Simulation summary

crystal	space group	system	functional	result
CaCrF6	Fm-3m	on the lattice of CaTiF6	DFT-r2SCAN	average distance from each atom to its closest neighbor 1.895 Å; average nearest-neighbor distance at the 6-coordinate Cr site 1.838 Å
iron nickel titanium oxide (FeNiTi2O6)	R3	-	DFT-r2SCAN	unit-cell parameter a 5.071 Å; lattice parameter c 13.72 Å; volumetric mass density 4.994 g/cc; average distance from each atom to its closest neighbor 1.921 Å